First-principles data

Compound  Space group  Case  Method  Remark  Result
GaAl2PAs2  Immm  (100) surface, 5.4 Å film  DFT-PBEsol  -  mean density of states in a window of roughly ±0.2 eV centred on EF 0.481 states/eV per atom
GaCoSc2  -  (110)-oriented film, t ≈ 9 Å, outermost Ga atoms replaced with Ru  DFT-r2SCAN  -  mean density of states in a window of roughly ±0.2 eV centred on EF 0.784 states/eV per atom; electron spin polarization in an energy window around EF -33.44 %
InNi2CoSb(11-20) slab  P-6m2  d_slab = 6.2 Å  r2SCAN+rVV10  -  mean density of states in a window of roughly ±0.2 eV centred on EF 0.816 states/eV per atom
NbTa8  I4/mmm  -  DFT-r2SCAN  -  mean density of states in a window of roughly ±0.2 eV centred on EF 1.327 states/eV per atom
Al5NiCo2Ir2  -  (110)-oriented film, ~8 Å thick ({101} of the parent tetragonal lattice), outermost Al replaced by Ag  DFT-PBEsol  -  mean density of states in a window of roughly ±0.2 eV centred on EF 0.562 states/eV per atom; electron spin polarization in an energy window around EF -16.51 %; largest atomic spin magnetic moment 1.143 μ_B
Co4YBaP4(101) slab  P4/mmm  d_slab = 10.6 Å  DFT-HSE06  -  mean density of states in a window of roughly ±0.2 eV centred on EF 0.290 states/eV per atom
AlAg4Au5(110) slab  P4/mmm  d_slab = 8.3 Å  DFT-PBEsol  doubtful  mean density of states in a window of roughly ±0.2 eV centred on EF 0.275 states/eV per atom
Ni2PtSi4(11-20) slab  R-3m  d_slab = 5.5 Å  DFT-HSE06  doubtful  mean density of states in a window of roughly ±0.2 eV centred on EF 0.182 states/eV per atom
FeSi2(001) slab  P4/mmm  d_slab = 10.2 Å  DFT-r2SCAN  -  mean density of states in a window of roughly ±0.2 eV centred on EF 0.452 states/eV per atom
Co2AuCuSn4  P-3m1  (10-10) surface, 10.5 Å film  DFT-HSE06  -  mean density of states in a window of roughly ±0.2 eV centred on EF 0.497 states/eV per atom
Sc3Rh2Ag  P4/mmm  -  DFT-r2SCAN  doubtful: the k-mesh, or the interpolation on it, may be too coarse  mean density of states in a window of roughly ±0.2 eV centred on EF 0.463 states/eV per atom
MgYRh4Sb2  R-3m  (11-20) surface, 4.4 Å film  DFT-r2SCAN  -  mean density of states in a window of roughly ±0.2 eV centred on EF 0.366 states/eV per atom
NiNaO2(010) slab  Pmmn  d_slab = 11.3 Å  DFT (LDA)  -  mean density of states in a window of roughly ±0.2 eV centred on EF 0.277 states/eV per atom
Cu2ErSi2(100) slab  I4/mmm  d_slab = 3.9 Å  SOGGA  -  mean density of states in a window of roughly ±0.2 eV centred on EF 1.834 states/eV per atom; electron spin polarization in an energy window around EF -77.65 %; largest atomic spin magnetic moment 2.464 μ_B
ZnCoFe(110) slab  I4mm  d_slab = 10.1 Å  DFT-r2SCAN  -  mean density of states in a window of roughly ±0.2 eV centred on EF 0.420 states/eV per atom; electron spin polarization in an energy window around EF -27.06 %; largest atomic spin magnetic moment 3.022 μ_B
Cu4PdMg5(110) slab  P4/mmm  d_slab = 4.4 Å  DFT-r2SCAN  -  mean density of states in a window of roughly ±0.2 eV centred on EF 0.471 states/eV per atom